tetragonal Ni9ZnSb2 (P4/mmm, #123)
functional: MS0
calculated band gap: 0.00 eV

atokite (Pd3Sn), +1.5% isotropic strain within the (111) plane
functional: HSE06
calculated band gap: 0.00 eV

Pb3SeTe2 (P-3m1)
functional: vdW-DF3-opt2
calculated band gap: 0.60 eV

orthorhombic TiNbCo2Cu (Ama2, #40)
functional: HSE06
calculated band gap: 0.00 eV

gahnite (zinc aluminate)
functional: HSE06
calculated band gap: 5.95 eV

trigonal Co3Pd2Ge3 (P3m1, #156)
functional: HSE03
calculated band gap: 0.00 eV

tetragonal MnFePtNi (P4mm, #99), pressure: 12 GPa
functional: LDA
remark: not the ground state
calculated band gap: 0.00 eV

orthorhombic ordered LaScHf0.5Zr0.5Pt2 (C222, #21)
functional: HSE06
calculated band gap: 0.00 eV

wurtzite magnesium sulfide
functional: HISS
calculated band gap: 5.09 eV

trigonal InNiGaF6 (P312, #149)
functional: r2SCAN+rVV10
calculated band gap: 2.65 eV

LaPtAu2 (C2/c), at 3 GPa
functional: r2SCAN+rVV10
calculated band gap: 0.00 eV

hexagonal ordered NaZnGe0.5Sn0.5 (P-6m2, #187), at the lattice parameters of Sr2Zn2GeSn
functional: r2SCAN
calculated band gap: 0.00 eV

PbCd3S4 (Cm)
functional: PBE0
calculated band gap: 2.73 eV

Sn3Zr2SSe9 (P3m1), +3% uniaxial strain along [11-20], other dimensions held
functional: r2SCAN+D3(BJ)
calculated band gap: 0.57 eV

orthorhombic BaSi2 (Pnma), +1.5% biaxial strain in the (010) plane
functional: HSE06
calculated band gap: 1.43 eV
experiment: unstrained BaSi2 (orthorhombic, BaSi2 type, Pnma): band gap = 1.3 eV (300 K, indirect; one of two listed values)

Zr3InN (Pm-3m)
functional: PBEsol
calculated band gap: 0.00 eV

rhombohedral Cd2Pb3S3Se2 (R-3m, #166)
functional: HSE06
calculated band gap: 1.30 eV

monoclinic In2Ti2O7 (C2/m, #12), +2% isotropic strain within the (001) plane
functional: HSE06
calculated band gap: 4.69 eV

tetragonal Cs2SeCl2Br4 (I4/mmm, #139)
functional: LC-ωPBE
calculated band gap: 7.11 eV

orthorhombic Be8ZrTa3 (Fmmm, #69)
functional: r2SCAN
calculated band gap: 0.00 eV

monoclinic VTeS (P2/m, #10), ISPIN = 1
functional: rVV10
calculated band gap: 0.00 eV

monoclinic Cd2SnSe3S (Cm, #8)
functional: MN15-L
calculated band gap: 1.82 eV

cubic Ba2ScBiO6 (Fm-3m, #225)
functional: r2SCAN
calculated band gap: 2.30 eV

TaS2H (R3m)
functional: r2SCAN
calculated band gap: 2.24 eV